DFT results

Calculations on NaAgCl2 in P4/nmm (4 + 4 superlattice) with r2SCAN yield a density of 3.898 g/cm³, a mean distance to the nearest neighbour of 2.771 Å, a lattice constant a of 3.931 Å, a lattice constant c of 22.24 Å, a mean distance from Ag to its 6 nearest neighbours of 2.776 Å and a mean distance from Na to its 6 nearest neighbours of 2.784 Å.
Calculations on orthorhombic BaSrTi$_{2}$O$_{6}$ (BST50) in Pmm2 (superlattice with 2/2 periodicity) with PBE yield a density of 5.418 g/cm³, a mean distance to the nearest neighbour of 2.074 Å, a lattice constant a of 3.956 Å, a lattice constant b of 15.82 Å, a lattice constant c of 4.079 Å and a mean distance from Ba to its 12 nearest neighbours of 2.852 Å.
With rev-vdW-DF2, we obtain for trigonal TiReS$_{2}$TeSe in P3m1 (superlattice with 1/1 periodicity) a density of 6.640 g/cm³, a mean distance to the nearest neighbour of 2.492 Å, a lattice constant a of 3.411 Å, a lattice constant c of 12.53 Å, a mean distance from Te to its 3 nearest neighbours of 2.790 Å and a mean distance from Se to its 3 nearest neighbours of 2.536 Å.
With PBEsol, we obtain for orthorhombic AgPt in Pmmm (superlattice with 3/3 periodicity) a density of 16.04 g/cm³, a mean distance to the nearest neighbour of 2.765 Å, a lattice constant a of 2.784 Å, a lattice constant b of 3.963 Å, a lattice constant c of 8.529 Å and a mean distance from Pt to its 12 nearest neighbours of 2.796 Å.
With r2SCAN, we obtain for trigonal Cs$_{2}$Ta$_{2}$Se$_{3}$S$_{3}$ in P3m1 (superlattice with 2/2 periodicity) a density of 5.263 g/cm³, a mean distance to the nearest neighbour of 2.660 Å, a lattice constant a of 7.569 Å, a lattice constant c of 12.22 Å, a mean distance from S to its 2 nearest neighbours of 2.489 Å and a mean distance from Se to its 2 nearest neighbours of 2.617 Å.
Calculations on tetragonal RbKCl$_{2}$ in P4/mmm (superlattice with 1/1 periodicity) with PBE yield a density of 2.720 g/cm³, a mean distance to the nearest neighbour of 3.366 Å, a lattice constant a of 3.905 Å, a lattice constant c of 7.825 Å, a mean distance from K to its 8 nearest neighbours of 3.347 Å and a mean distance from Rb to its 8 nearest neighbours of 3.422 Å. As measured, K0.5Rb0.5Cl (alloy, rock salt, Fm-3m) has a density of 2.434 g/cm³ (300 K, X-ray density).
Calculations on monoclinic NbPbSi$_{2}$C$_{2}$Sn$_{2}$ in Pm (superlattice with 2/2 periodicity) with PBEsol yield a density of 7.333 g/cm³, a mean distance to the nearest neighbour of 2.183 Å, a lattice constant a of 9.158 Å, a lattice constant b of 3.148 Å, a lattice constant c of 9.789 Å and a β of the conventional cell of 97.54 °.
Calculations on BaSrCuO2Te in P4mm (1 + 1 superlattice) with PBE yield a density of 5.783 g/cm³, a mean distance to the nearest neighbour of 2.503 Å, a lattice constant a of 4.088 Å, a lattice constant c of 7.697 Å, a mean distance from Ba to its 4 nearest neighbours of 2.764 Å and a mean distance from Sr to its 4 nearest neighbours of 2.590 Å.
Calculations on orthorhombic CdZnSeS in Pmm2 (superlattice with 1/1 periodicity) with PBE yield a density of 4.861 g/cm³, a mean distance to the nearest neighbour of 2.462 Å, a lattice constant a of 4.072 Å, a lattice constant b of 4.121 Å, a lattice constant c of 5.880 Å and a mean distance from Se to its 4 nearest neighbours of 2.567 Å.
Calculations on rhombohedral Ba$_{2}$TaSnO$_{6}$ in R$\bar{3}$m (superlattice with 2/2 periodicity) with PBEsol yield a density of 7.479 g/cm³, a mean distance to the nearest neighbour of 2.197 Å, a lattice constant a of 5.914 Å, a lattice constant c of 29.48 Å, a mean distance from Sn to its 6 nearest neighbours of 2.201 Å and a mean distance from Ta to its 6 nearest neighbours of 2.008 Å.
Calculations on orthorhombic In$_{3}$AlAs$_{4}$ in Amm2 with PBE yield a density of 4.984 g/cm³, a mean distance to the nearest neighbour of 2.580 Å, a lattice constant a of 4.287 Å, a lattice constant b of 8.587 Å, a lattice constant c of 12.15 Å and a mean distance from As to its 4 nearest neighbours of 2.630 Å.
Calculations on orthorhombic HfZrV$_{2}$Si$_{2}$Ge$_{2}$ in Pmm2 (superlattice with 1/1 periodicity) with PBEsol yield a density of 7.500 g/cm³, a mean distance to the nearest neighbour of 2.627 Å, a lattice constant a of 3.970 Å, a lattice constant b of 6.773 Å, a lattice constant c of 4.718 Å and a mean distance from Zr to its 10 nearest neighbours of 2.818 Å.